First-principles data

According to hybrid DFT (HSE06), Rb2NaInF6 (I4/m, tetragonal) has a theoretical VBM–CBM gap of 7.74 eV.